[r2SCAN+rVV10] otherwise H-terminated Si(001)-(2×1) with nonrebonded SB steps, reaction AsH3(g) → AsH2* + H* (dissociative adsorption) at two neighbouring atoms of a step's edge (bare Si and bare Si), 4.73 nm² slab cell: As-Si bond length of the newly formed bond in the product = 2.39 Å, H-Si bond length of the newly formed bond in the product = 1.50 Å